{"formula": "AlGa4In3As8", "sg": "Amm2", "case": "neutral vacant gallium site, periodic cell with 32 atoms", "xc": "GGA-PBEsol", "average outward displacement of the defect's nearest neighbors [Å]": -0.249, "greatest distance moved by any host atom [Å]": 0.441}
{"formula": "BaLiOH", "sg": "P4/nmm", "case": "neutral vacant hydrogen site, periodic cell with 32 atoms", "xc": "r²SCAN", "average outward displacement of the defect's nearest neighbors [Å]": 0.068, "greatest distance moved by any host atom [Å]": 0.068}
{"formula": "MnFe5Pd3Ni3", "sg": "Cm", "case": "neutral Ni vacancy (site 3 of 3), 36-atom cell", "xc": "GGA-PBEsol", "average outward displacement of the defect's nearest neighbors [Å]": -0.007, "greatest distance moved by any host atom [Å]": 0.077}
{"formula": "Au2K3RbSb2", "sg": "Pm", "case": "neutral vacant antimony site (10-fold site), periodic cell with 32 atoms", "xc": "GGA-PBEsol", "average outward displacement of the defect's nearest neighbors [Å]": -0.104, "greatest distance moved by any host atom [Å]": 0.292}
{"formula": "CuMgBaAs2", "sg": "I-4m2", "case": "neutral vacant copper site, periodic cell with 25 atoms", "xc": "r²SCAN", "average outward displacement of the defect's nearest neighbors [Å]": 0.232, "greatest distance moved by any host atom [Å]": 0.232}
{"formula": "MoSTe", "sg": "P3m1", "case": "neutral antisite molybdenum on the tellurium sublattice (site 1 of 3), periodic cell with 36 atoms", "xc": "r2SCAN+rVV10", "remark": "doubtful: the result may have an error that comes from the set-up or the analysis", "average outward displacement of the defect's nearest neighbors [Å]": -0.018}
{"formula": "Sn3Ti2S10", "sg": "P-3m1", "case": "neutral antisite titanium on the tin sublattice (site 2 of 2), periodic cell with 45 atoms", "xc": "r2SCAN+D3(BJ)", "average outward displacement of the defect's nearest neighbors [Å]": -0.084, "greatest distance moved by any host atom [Å]": 0.085}
{"formula": "Ga3InTe3S", "sg": "P3m1", "case": "neutral vacant tellurium site (site 2 of 3), periodic cell with 32 atoms", "xc": "rVV10", "average outward displacement of the defect's nearest neighbors [Å]": 0.104, "greatest distance moved by any host atom [Å]": 0.642}
{"formula": "Al3GaIn4N8", "sg": "Pm", "case": "neutral vacant indium site (site 4 of 4), periodic cell with 32 atoms", "xc": "r²SCAN", "average outward displacement of the defect's nearest neighbors [Å]": 0.066, "greatest distance moved by any host atom [Å]": 0.180}
{"formula": "Sn3GaMg4", "sg": "P4/mmm", "case": "neutral vacant tin site (site 1 of 2), periodic cell with 32 atoms", "xc": "r²SCAN", "average outward displacement of the defect's nearest neighbors [Å]": -0.082, "greatest distance moved by any host atom [Å]": 0.161}
{"formula": "NbMnPt14", "sg": "P4/mmm", "case": "neutral Pt vacancy (site 3 of 5), 32-atom cell", "xc": "r²SCAN", "average outward displacement of the defect's nearest neighbors [Å]": -0.041, "greatest distance moved by any host atom [Å]": 0.080}
{"formula": "GaAg2Ba4", "sg": "R-3m", "case": "neutral vacant barium site (5-fold site), periodic cell with 28 atoms", "xc": "r²SCAN", "average outward displacement of the defect's nearest neighbors [Å]": 0.210, "greatest distance moved by any host atom [Å]": 0.249}
{"formula": "In5As2Sb3", "sg": "C2/m", "case": "neutral Sb-on-In antisite (site 3 of 3), 30-atom cell", "xc": "GGA-PBEsol", "average outward displacement of the defect's nearest neighbors [Å]": 0.014, "greatest distance moved by any host atom [Å]": 0.053}
{"formula": "Zn6Pt4La", "sg": "P-6m2", "case": "neutral vacant platinum site (10-fold site), periodic cell with 33 atoms", "xc": "r²SCAN", "average outward displacement of the defect's nearest neighbors [Å]": 0.005, "greatest distance moved by any host atom [Å]": 0.097}
{"formula": "Y4Ir4Ga", "sg": "C2/m", "case": "neutral Y vacancy (6-fold site), 27-atom cell", "xc": "r²SCAN", "average outward displacement of the defect's nearest neighbors [Å]": 0.076, "greatest distance moved by any host atom [Å]": 0.159}
{"formula": "Al2Ga6NP7", "sg": "Pm", "case": "neutral vacant phosphorus site (site 5 of 7), periodic cell with 32 atoms", "xc": "r²SCAN", "average outward displacement of the defect's nearest neighbors [Å]": -0.128, "greatest distance moved by any host atom [Å]": 0.452}
{"formula": "Nb14VPt", "sg": "P4/mmm", "case": "neutral Nb vacancy (site 4 of 5), 32-atom cell", "xc": "r²SCAN", "average outward displacement of the defect's nearest neighbors [Å]": -0.108, "greatest distance moved by any host atom [Å]": 0.109}
{"formula": "Ga2MgTe4", "sg": "R-3m", "case": "neutral antisite tellurium on the magnesium sublattice, periodic cell with 28 atoms", "xc": "r2SCAN+D3(BJ)", "average outward displacement of the defect's nearest neighbors [Å]": 0.151, "greatest distance moved by any host atom [Å]": 0.168}
{"formula": "Pd4CaSr2Sb3", "sg": "P-4m2", "case": "neutral vacant palladium site (site 3 of 3), periodic cell with 30 atoms", "xc": "r²SCAN", "average outward displacement of the defect's nearest neighbors [Å]": -0.095, "greatest distance moved by any host atom [Å]": 0.306}
{"formula": "Ga3CuIr4La2", "sg": "P-4m2", "case": "neutral vacant gallium site (4-fold site), periodic cell with 30 atoms", "xc": "r²SCAN", "average outward displacement of the defect's nearest neighbors [Å]": 0.040, "greatest distance moved by any host atom [Å]": 0.117}
{"formula": "InGaB2N4", "sg": "I-42m", "case": "neutral B vacancy, 32-atom cell", "xc": "r²SCAN", "average outward displacement of the defect's nearest neighbors [Å]": 0.414, "greatest distance moved by any host atom [Å]": 0.414}
{"formula": "NiPt3Ca2Ge4", "sg": "P-4m2", "case": "neutral antisite nickel on the platinum sublattice (5-fold site), periodic cell with 30 atoms", "xc": "r²SCAN", "average outward displacement of the defect's nearest neighbors [Å]": -0.132, "greatest distance moved by any host atom [Å]": 0.133}
{"formula": "In3Cu8Ag", "sg": "P3m1", "case": "neutral vacant indium site (next to 12 Cu and 4 In), periodic cell with 36 atoms", "xc": "r²SCAN", "average outward displacement of the defect's nearest neighbors [Å]": -0.054, "greatest distance moved by any host atom [Å]": 0.309}
{"formula": "Ni3PdSr2As4", "sg": "P-4m2", "case": "neutral vacant nickel site (4-fold site), periodic cell with 30 atoms", "xc": "r²SCAN", "average outward displacement of the defect's nearest neighbors [Å]": 0.170, "greatest distance moved by any host atom [Å]": 0.191}